According to harmonic transition-state theory on optB88-vdW//rev-vdW-DF2, TiBr4* + AlH3* -> AlH3Br* + TiBr3* on γ-TiAl(110) with Al termination (remark: the same calculation in rev-vdW-DF2 missed its lab check on barriers; a bond is so stretched that an adsorbate may be little more than its pieces; a lower path, on which other bonds change too, may exist) has a log₁₀(k_−1/s⁻¹), reverse step, per site with θ = 1 for each reacting adsorbate, T = 300 °C of 2.0.
At the DFT-r2SCAN level, an O atom (bonded to 1 In and 2 Ga; 3.10 Å from the defect) at an O vacancy holding one H (charge +1; as H on metal; the missing O was bonded to 3 Ga; nearest metals Ga at 1.8 Å, Ga at 2.2 Å, Ga at 2.3 Å, Ga at 2.8 Å and Ga at 3.4 Å) in amorphous In-Ga oxide (In:Ga = 1:5) (remark: not checked against measurements; a learned potential made the glass; without the cell's charged background, about 0.2 eV higher per unit of positive charge; with the core hole its sign may differ) shows an O 1s XPS binding energy shift (initial-state approximation) referenced to the mean of all O sites in the defect-free film of 0.57 eV and an initial-state contribution to the O 1s binding energy shift, referenced to the same atom with no defect present of 0.00 eV.
According to rev-vdW-DF2, Si3H8 on Cp-covered NiSi(111) (mixed Ni/Si termination, initially 1.9 Cp ligands per nm²) (1.54 nm² surface supercell) has a longest silicon-hydrogen bond length in the adsorbate of 1.50 Å and a d(Si–Si) in the adsorbate of 2.35 Å.
According to harmonic transition-state theory on RPBE//rev-vdW-DF2, the reaction Ru(tmm)(CO)3* → Ru(CH2C(CH)CH2)(CO)3* + H* on Ru(0001) (tmm: trimethylenemethane) has a 200 °C forward rate constant, log10(k/s⁻¹) of 7.6, a 300 °C forward rate constant, log10(k/s⁻¹) of 8.5, a 400 °C forward rate constant, log10(k/s⁻¹) of 9.2 and a log10 of the reaction probability per incident gas molecule at 300 °C of -0.3.
At the detailed balance with unit sticking on r2SCAN+rVV10//rev-vdW-DF2 level, BHF2(ads) on Ir(211) (remark: the same calculation in rev-vdW-DF2 missed its lab check on binding energies; some starts fell apart, so it may be short-lived) shows a log10 of the desorption rate constant in s⁻¹ at 200 °C of 11.5, a log10 of the desorption rate constant in s⁻¹ at 300 °C of 12.0 and a log10 of the desorption rate constant in s⁻¹ at 400 °C of 12.2.
According to DFT-r2SCAN, an In atom (bonded to 5 O; 2.23 Å from the defect) at an O vacancy (charge +2; the missing O was bonded to 2 In and 2 Zn; nearest metals In at 2.2 Å, Zn at 2.3 Å, Zn at 2.4 Å, In at 2.6 Å and Zn at 3.4 Å) in amorphous In-Zn-O with In:Zn = 1:2 (remark: not checked against measurements; a learned potential made the glass; includes a lasting rearrangement of the glass; without the cell's charged background, about 0.2 eV higher per unit of positive charge; with the core hole its sign may differ) has an In 1s XPS binding energy shift (initial-state approximation) referenced to the mean of all In sites in the defect-free film of 0.35 eV and an initial-state contribution to the In 1s binding energy shift, referenced to the same atom with no defect present of 0.54 eV.
According to RPBE + transition-state theory with r2SCAN vibrations, scandium monosilicide (ScSi) [Cmcm, #63] (Si excess of 0.2 at.%) (remark: the same calculation in r2SCAN missed its lab check on diffusion in compounds; a lower path may exist) has an activation energy for net-transport (non-tracer) diffusion of Si along the c axis at 300 °C of 2.00 eV, a log₁₀(D_c / cm² s⁻¹) for net Si transport at 100 °C (non-tracer) of -33.1, a log₁₀(D_c / cm² s⁻¹) for net Si transport at 300 °C (non-tracer) of -23.7 and a log₁₀(D_c / cm² s⁻¹) for net Si transport at 400 °C (non-tracer) of -21.1.
At the HSE06 on r2SCAN geometries level, an O atom (bonded to 3 In and 1 Zn; 3.57 Å from the defect) at an O vacancy (charge 0; the missing O was bonded to 3 In; nearest metals In at 1.7 Å, In at 1.8 Å, In at 2.8 Å, In at 3.3 Å and In at 3.7 Å) in amorphous In-Zn-O with In:Zn = 2:1 (remark: such values missed their lab check; a learned potential made the glass) shows a ¹⁷O C_Q of 2.71 MHz.
At the PBE0-D3(BJ) level, the gas-phase reaction SbH2(NMe2) → SbH3 + MeN=CH2 (remark: not checked against measurements) shows a heat of reaction at 298 K (ΔH, negative if exothermic) of 80.0 kJ/mol and a reaction entropy at 298 K and 1 bar of 148 J/(mol K).
At the DFT-PBEsol level, wurtzite-structure GaN with 8.33% of its cation sites occupied by Er (stress-free, Ga44Er4N48 SQS supercell, one configuration) (remark: not checked against measurements) shows a static dielectric constant perpendicular to c at fixed strain of 10.54 and a static relative permittivity ε_r along c at constant strain of 12.01.
According to CCSD(T) with measured sublimation enthalpies, the reaction MoO2Br2(g) + 2/9 (CH3)3CNH2(g) → Mo(s) + 8/9 CO2(g) + 1/9 N2(g) + 2 HBr(g) + 2/9 H2O(g) has a heat of reaction at 298 K (ΔH) of 0.66 eV.
According to r2SCAN with semicore states, an O atom (bonded to 2 In and 1 Zn at 1.97 to 2.10 Å) in underdense amorphous InGaZnO4 of density 5.24 g/cm³ (undefected host, quenched structure no. 4) (remark: such values missed their lab check; a learned potential made the glass; the sign means little, as η is near 1) has a ¹⁷O C_Q of 4.77 MHz.
At the ωB97X-D3(BJ) level, gaseous AlH2(OiPr)⁻ (doublet, anion of: dihydrido(isopropoxo)aluminium) shows a Hirshfeld partial charge on aluminum of -0.06 e, a stockholder (Hirshfeld) charge on each H atom attached solely to the central Al of -0.24 e, a Hirshfeld charge q(OiPr) of -0.46 e, an Al Hirshfeld spin population of 0.81, a Hirshfeld spin population on each terminal H atom bonded to the central Al of 0.05 and an integrated Hirshfeld spin density on the isopropoxy group of 0.09.
According to scalar-relativistic PBE0, an isolated pair of neutral N and Re atoms (lowest electronic state found, relative to the separate atoms) (remark: not checked against measurements; lacks spin-orbit coupling, which matters here) has an interatomic potential at 1.4 Å of -2.719 eV and an interatomic potential at 1.5 Å of -4.597 eV.
At the ωB97X-D3(BJ) level, the reactant complex of the gas-phase ligand exchange RhCl(CO)2 + SiH(CH3)3 → RhH(CO)2 + SiCl(CH3)3 (singlet) shows a silicon–chlorine distance for the bond that the reaction forms of 3.38 Å and a silicon-chlorine bond order from Mayer analysis for the bond that the reaction forms of 0.04.
According to RPBE//rev-vdW-DF2, Co(CO)3(NO) on the mixed cobalt/silicon-terminated CoSi (100) surface (remark: the same calculation in rev-vdW-DF2 missed its lab check; a pose with a barely broken bond is lower; some starts fell apart, so it may be short-lived) has a ΔE_ads (negative for stable adsorption) of -0.34 eV and a ΔE_form, energy zero set by solid Co and CH4, H2O, NH3 and H2 gases of 8.39 eV.
At the scalar-relativistic r2SCAN level, a free pair of neutral potassium and lanthanum atoms (for the lowest state found, signed by the polarity of the lanthanum end) shows a μ(R = 1.2 Å) of 2.54 D, a μ(R = 1.3 Å) of 0.02 D, a μ(R = 1.4 Å) of 0.59 D, a μ(R = 1.5 Å) of 0.34 D, a μ(R = 1.6 Å) of 0.34 D and a μ(R = 1.8 Å) of -0.53 D.
At the ωB97M-V//ωB97X-D3(BJ) level, the gas-phase dissociation AlMe2Ph⁻ → AlMePh + CH3⁻ (remark: not checked against measurements) shows a 0 K dissociation energy of 3.66 eV.
According to scalar-relativistic Hartree-Fock, an isolated pair of neutral P and Os atoms (lowest electronic state found, relative to the separate atoms) (remark: not checked against measurements; lacks spin-orbit coupling, which matters here) has an interatomic potential at 0.9 Å of 199.9 eV, an interatomic potential at 1 Å of 125.6 eV, an interatomic potential at 1.1 Å of 79.19 eV, an interatomic potential at 1.2 Å of 50.42 eV, an interatomic potential at 1.3 Å of 31.98 eV and an interatomic potential at 1.4 Å of 19.56 eV.
According to PBE0-D3(BJ)//ωB97X-D3(BJ), gaseous Bi(SH)2 (name: bis(sulfanyl)bismuth) (remark: not checked against measurements) has an IP_vert of 7.62 eV, a first adiabatic ionization energy of 7.28 eV, a vertical first electron affinity of 1.60 eV, an adiabatic electron affinity of 1.93 eV and a VDE (anion) of 2.07 eV.
According to ωB97M-V//PBE0-D3(BJ), the gas-phase reaction Ag(NEt2) → Ag(NHEt) + C2H4 (remark: not checked against measurements) has a heat of reaction at 298 K (ΔH, negative if exothermic) of 83.2 kJ/mol, a reaction free energy at 298 K and 1 bar of 33 kJ/mol, a reaction free energy at 500 K and 1 bar of -2 kJ/mol and a reaction free energy at 700 K and 1 bar of -36 kJ/mol.
According to PBE0-D3(BJ)/SMD//B3LYP-D4, the reaction of HF with the SiF2O(SiH2O) ring (a cluster representing strained SiO2) in water that breaks the Si–O bond of SiF2-O (3 additional explicit H₂O, etchant at 1 mol L⁻¹, associative reaction path) (remark: this method missed its lab check; no saddle was found, so a constrained structure stands in for it) has a Gibbs free energy of the first transition state (Si-O bond formation and 2 H transfers) relative to the separated reactants at 25 °C of 32.4 kJ/mol.
According to rev-vdW-DF2, atomic fluorine adsorbed as a layer on Si-terminated NbSi2(10-12) (1.53 nm² surface supercell) (remark: the surface itself rearranges; may be far too high, as forms that rebuild the surface were set aside) has an electron work function at a surface coverage of 16.3 nm⁻² of 6.32 eV, a Δq_Bader per adsorbate (mean, negative for electron gain) at 16.3 nm⁻² of -0.84 e, an electron work function at a surface coverage of 17.6 nm⁻² of 6.42 eV, a Δq_Bader per adsorbate (mean, negative for electron gain) at 17.6 nm⁻² of -0.84 e, an electron work function at a surface coverage of 19.6 nm⁻² of 6.35 eV and a Δq_Bader per adsorbate (mean, negative for electron gain) at 19.6 nm⁻² of -0.84 e.
At the LAK on r2SCAN geometries level, an O atom (bonded to 4 Zn; 2.68 Å from the defect) at an O vacancy holding two H (charge 0; as two H on metals; the missing O was bonded to 1 Ga and 3 Zn; nearest metals Zn at 1.6 Å, Ga at 1.9 Å, Zn at 1.9 Å, Zn at 3.0 Å and Zn at 3.2 Å) in amorphous Ga-Zn-O with Ga:Zn = 1:2 (remark: such values missed their lab check; a learned potential made the glass) shows a ¹⁷O C_Q of 2.86 MHz.
According to DLPNO-CCSD(T)/CBS//B3LYP-D4 plus ωB97M-V/SMD solvation, water-induced Si–H bond rupture in SiH(GeH3)2–H, a cluster model for SiGe, in aqueous solution (adduct-free direct route in pure H₂O, 3 explicit waters in addition to the reactants) (remark: this method missed its lab check) has a Gibbs free energy of association of the separated reactants into the reactant complex at 25 °C of 22.9 kJ/mol, an activation free energy ΔG‡ for Si–H scission with Si–O bond formation and 4 H transfers at 25 °C (referenced to infinitely separated reactants) of 148.3 kJ/mol and a free energy of the product complex with respect to the isolated reactants at 25 °C of -27.6 kJ/mol.
According to scalar-relativistic Hartree-Fock, a free pair of neutral phosphorus and rhenium atoms (lowest-lying state found, unrestricted orbitals) (remark: unlike r2SCAN's) has a N_α − N_β at R = 1.8 Å of 2 and a N_α − N_β at R = 2 Å of 4.
At the r2SCAN+rVV10 level, the reaction SiH4(g) → SiH3* + H* (dissociative adsorption) at neighbouring atoms of two dimers in one row (bare Ge and bare Ge) on clean Si(001)-(2×1) (surface cell area 2.36 nm²) shows a transition-state interatomic distance of the Si–Ge bond made in the reaction of 2.79 Å, a transition-state interatomic distance of the H–Ge bond made in the reaction of 1.80 Å, a d(Si–H) at the TS (bond cleaved) of 1.71 Å and a lower bound on the imaginary mode frequency at the first-order saddle point of 317 cm-1.
According to DFT-r2SCAN, a nearest-neighbor O_i–S_O pair in low quartz (silica) (net charge 0 e) (remark: such values missed their lab check) has an initial-state chemical shift of the oxygen 1s binding energy, referenced to the perfect lattice, for the atom with the higher value of 2 distinct kinds lying 3.1 Å from the centre of the defect of 0.16 eV, a mean initial-state O 1s binding energy shift of 2 atoms at 3.2 Å from the defect centre, relative to the pristine crystal of 0.01 eV, a defect-induced change in the 1s binding energy of one oxygen atom 3.5 Å from the center of the defect (initial-state model, relative to the perfect crystal) of 0.17 eV, an oxygen 1s initial-state core-level shift (CLS) in binding energy with respect to the pristine crystal, for the one atom with the lower value among 2 inequivalent types 3.8 Å from the center of the defect of -0.15 eV and an initial-state chemical shift of the oxygen 1s binding energy, referenced to the perfect lattice, for the atom with the higher value of 2 distinct kinds lying 3.8 Å from the centre of the defect of 0.14 eV.
At the DFT-r2SCAN level, Zr [P63/mmc] shows a bulk modulus from uniform scaling of the cell at fixed fractional coordinates of 96 GPa.
According to RPBE at r2SCAN's lattice, interstitial N in alpha-Al2O3 [R-3c] (charge 0, C1 symmetry, local vibrational mode: the only one found about its light atoms, mainly a stretch of O-N) (remark: its lab check passed, but had no case like this) has a harmonic frequency of 1264 cm-1.
At the r2SCAN+rVV10 level, Ti(C5Me5)(OMe)3 adsorbed on bare C54-TiSi2(001) (molecular adsorption, coverage 0.64 nm⁻²) (remark: partly dissociated, with a bond stretched by over 18%; the thin slab distorts; the surface is metastable, as it has a lower form) shows an energy cost of deforming the surface to its adsorbed geometry of 0.43 eV, an energy cost of distorting the adsorbate from its free geometry to its adsorbed geometry of 3.19 eV, an interaction energy (E_int) of the distorted fragments, adsorbate and surface of -6.95 eV and a non-local van der Waals contribution to the adsorption energy of -1.10 eV.
At the TASK level, a vacant N site close to the coherent, pseudomorphic Al0.5Ga0.5N/GaN(0001) interface (interface 2: N-polar GaN(000-1) against Al0.5Ga0.5N, site 6.2 Å into GaN with 4 Ga neighbours) (remark: one site in one model; one charge is only metastable; the same calculation in HSE06 missed its lab check) shows an energy of the +3/+1 transition level relative to the valence-band edge of GaN of -0.05 eV and an energy of the +2/+1 transition level relative to the valence-band edge of GaN of -0.13 eV.